Simulation summary

Calculations on AuYOSe (P4/nmm, tetragonal) with MACE-MPA-0 (machine-learned potential) yield a ΔH_f of -1.84 eV atom⁻¹.
Calculations on Rb2ZrClI2Br3 (Fmm2) with PET-MAD-S 1.6 (machine-learned potential) yield a ΔH_f of -1.90 eV atom⁻¹.
With GGA-PBEsol, we obtain for ordered Cs0.5Rb1.5SbF5 (Amm2, orthorhombic) a ΔH_f of -2.63 eV atom⁻¹.
Calculations on ZnCu4Sc (F-43m, cubic) with HSE06 hybrid DFT yield a ΔH_f of -0.22 eV atom⁻¹.
With r2SCAN+SOC, we obtain for Ag4TiMg (Cmmm, orthorhombic) a ΔH_f of -0.05 eV atom⁻¹.
Calculations on VZrTa10 (C2/m, monoclinic) with PET-OMat-S (machine-learned potential) yield a ΔH_f of 0.07 eV atom⁻¹.
Calculations on RuRh3 (I4/mmm) with r2SCAN+D3(BJ)-ATM yield a ΔH_f of 0.03 eV atom⁻¹.
With SevenNet-l3i5+D3(BJ) (machine-learned potential), we obtain for ordered HfSn0.5Ge0.5O4 (C222, orthorhombic) a ΔH_f of -2.56 eV atom⁻¹.
Calculations on Ga2Nb3 (P4/mbm, tetragonal) with SOGGA yield a ΔH_f of -0.43 eV atom⁻¹.
With r2SCAN meta-GGA, we obtain for Ga2CuAg (Pmm2, orthorhombic) a ΔH_f of 0.07 eV atom⁻¹.
Calculations on TaTiSb (I4/mmm, tetragonal) with PET-MAD-S 1.6 (machine-learned potential) yield a ΔH_f of -0.37 eV atom⁻¹.
With r2SCAN+SOC, we obtain for Zr2AgCu (P4mm) a ΔH_f of -0.11 eV atom⁻¹.